Calculated properties

Formula; Space group; Functional; Result
ordered LiGa0.5Al0.5Se2; I-42m, no. 121; PBEsol; volume per atom 22.6 Å^3/atom
PtAuNi2Si2; P3m1, no. 156; SCAN; calculated band-gap energy 0.00 eV